Computed values

MACE-MPA-0 (machine-learned potential) run on Mg3Zn2Se5 (I-4m2, no. 119), +1% uniaxial strain along [110] finished: energy relative to the unstrained cell = 0.265 meV/atom, uniaxial stress, positive in tension = 0.336 GPa
DFT (r2SCAN) run on calcium pyrotantalate (Ca2Ta2O7) (Fd-3m, no. 227) (remark: doubtful: two programs disagree under PBEsol) finished: static dielectric constant = 62.7 [experiment: Ca2Ta2O7 (monoclinic weberite polytype): static permittivity 22.6 (ceramic, microwave frequency, corrected for porosity)]